Simulation summary

* BaSi$_2$O$_2$N$_2$ (space group #60): HSE06 calculated minimum direct band gap 4.46 eV, bandgap calculated with spin–orbit coupling (SOC) 4.47 eV [lab value: BaSi2O2N2 (phase not stated): band gap = 6.6 eV]
* ZrTaS$_4$ (space group #10): rev-vdW-DF2 density 5.38 g/cm³, decomposition energy (negative if stable) 34 meV atom⁻¹, N(E$_F$) 0.36 per eV per atom
* NaGdMgWO$_6$ (space group #4), (001) facet: r2SCAN specific surface energy 0.88 J/m²
* Y$_2$PdGa (space group #11): r2SCAN net magnetic moment μ 0.00 μB/atom
* ordered Sr$_{5.75}$Ca$_{0.25}$HfO$_8$ (space group #65): r2SCAN ΔE$_f$ -3.18 eV/atom
* NdGaTe$_2$ (space group #11), (011) facet: r2SCAN+rVV10 (remark: 4f levels left out) IP 4.78 eV
* Y2Ni2Cu15 (space group C2/m): r2SCAN net magnetic moment μ 0.00 μB/atom
* Tl$_3$AgTe$_2$ (space group #14), neutral thallium-site vacancy (V$_{Tl}$), in the thallium-rich limit: r2SCAN+rVV10 energy of formation 1.04 eV
* PtZn$_7$Ge$_8$As$_{12}$P$_4$ (space group #1): r2SCAN atomic volume 21.8 A^3/atom
* KSrDyWO$_6$ (space group #216): HSE06 (remark: 4f levels left out) calculated minimum direct band gap 4.00 eV
* LaAu$_2$ (space group #191): r2SCAN bulk elastic modulus 84 GPa
* AgAuSe (space group #12), (011) facet: r2SCAN IP 5.56 eV
* LuIn2 (space group Cmmm): r2SCAN+rVV10 density 9.47 g/cm³, decomposition energy (negative if stable) -14 meV atom⁻¹, cohesive energy of the solid 3.79 eV/atom, N(E$_F$) 0.39 per eV per atom
* La(CN2)F (space group Cmcm): evGW0 from r2SCAN lowest direct quasiparticle bandgap at the evGW₀ level 5.87 eV
* TeSe$_5$ (space group #5): r2SCAN+rVV10 net magnetic moment μ 0.00 μB/atom
* RbPdCd3 (space group Imma), (100) surface: r2SCAN+rVV10 (remark: perhaps lowered by a distortion) specific surface energy 0.63 J/m²